- W4Ta2CN5 (#156), neutral nitrogen-site vacancy (V_N) (site 5 of 5), 48-site supercell: DFT (r2SCAN) density of states within about 0.4 eV of the Fermi level 0.372 states/eV per atom
- HfMn6Ge6 (P6/mmm): DFT (PBEsol) density of states within about 0.4 eV of the Fermi level 0.587 states/eV per atom, spin polarisation near the Fermi level 6.72 %, largest spin moment on one atom 1.962 μB
- tantalum nickel silicide TaNiSi (#189), arsenic atom occupying a silicon lattice site (As_Si) (next to 3 Ni and 6 Ta), x_As = 16.7%: HLE17 density of states within about 0.4 eV of the Fermi level 0.705 states/eV per atom
- Ru-Co-Rh-Al compound RuCo2Rh3Al6 (#25): BLYP density of states within about 0.4 eV of the Fermi level 0.294 states/eV per atom